Simulation summary

(101) surface of α-cristobalite SiO₂ with 4.9 Q³ silanols/nm², band of the Si-O stretch of O bonded to Hf and Si (mixed with the Hf-O stretch of O bonded to Hf and Si; one mode per cell) at the reacting site before the step O-HfCl3* + Me2NNH2 → O-HfCl2(NHNMe2)* + HCl (earlier: HfCl4 binds at O-H and loses Cl as HCl), simulation cell of 1.6 nm²; DFT (PBEsol) (remark: such values missed their lab check in r2SCAN+rVV10); harmonic frequency 1010 cm-1